CsInZnF$_{6}$ in P312
functional: PBEsol
theoretical energy band gap: 4.3 eV

Li$_{7}$TaO$_{6}$ in R3
functional: HSE06
theoretical lowest direct band-gap energy E$_{dir}$: 6.368 eV
harmonic average of the effective mass of holes over crystal directions: 1.145 m_e

C$_{14}$H$_{4}$Se$_{12}$ in P-1, same cell size and shape as C$_{14}$H$_{4}$S$_{12}$
functional: r²SCAN+D3(BJ)-ATM
theoretical lowest direct band-gap energy E$_{dir}$: 0.789 eV

Ti$_{4}$Mn$_{3}$Ru in Pmmm, (001) biaxial strain, ε = -1.6%
functional: PBEsol+DMFT
largest persistent d-electron local moment in the paramagnet: 0.453 μ_B
largest instantaneous d-shell moment m$_{inst}$: 1.965 μ_B
m*/m$_{band}$: 1.377

MnCoNi$_{6}$ in Pmm2
functional: TPSS
D(E) averaged from about 0.2 eV below to about 0.2 eV above E$_{F}$: 1.106 states/eV per atom
spin polarization P close to the Fermi level: -60.93 %
max. atomic spin moment m$_{s}$: 3.187 μ_B

ScCsSe2O8 in P-3m1
functional: HSE06
average electron effective mass: 0.62 m_e

hexagonal InGaO$_{3}$, same cell size and shape as InAlO$_{3}$
functional: PBEsol
compression modulus: 239 GPa

Cd$_{3}$Be$_{2}$Te$_{5}$ in Imm2
functional: r2SCAN
compression modulus: 47 GPa